* Sr2Pt3AuGe4 [P-4m2, tetragonal], neutral germanium vacancy defect (site 2 of 3), simulation box of 30 atoms: HSE06 hybrid DFT density of states within about 0.4 eV of the Fermi level 0.358 states/eV per atom
* MgZn3Si2O8 [C2, monoclinic], neutral zinc vacancy defect (site 2 of 2), simulation box of 28 atoms: DFT (PBEsol) net spin moment of the cell 2 μB, largest spin moment on one atom 0.221 μB
* CsInBr2 [C2/c, monoclinic], (001)-oriented surface, slab thickness = 13.3 Å: HSE06 hybrid DFT calculated smallest direct gap 3.205 eV
* MgIn7 [Fm-3m, cubic], neutral antisite magnesium on the indium sublattice (next to 12 In), simulation box of 32 atoms: HSE06 hybrid DFT (remark: doubtful) density of states within about 0.4 eV of the Fermi level 0.451 states/eV per atom
* iridium tetrafluoride (IrF4) [Fdd2, orthorhombic]: r2SCAN meta-GGA largest spin moment on one atom 0.533 μB
* Zn3AlGa4 [R-3m]: r²SCAN+D3(BJ) (remark: doubtful: it includes the strain energy of another functional's geometry) energy of formation 0.09 eV/atom
* Co8Pd [I4/mmm, tetragonal], neutral antisite palladium on the cobalt sublattice (next to 11 Co and 1 Pd), 27-site supercell, μ_Pd at the Pd-rich limit: SevenNet-l3i5 (machine-learned potential) defect formation energy 0.51 eV
* Ti8ZnSb2 [C2/m, monoclinic], (100)-oriented surface, slab thickness = 13.5 Å: PBEsol+DMFT largest lasting moment of a d shell in the paramagnet 0.450 μB, largest instantaneous moment of a d shell 1.759 μB, mass enhancement of the quasiparticles 1.320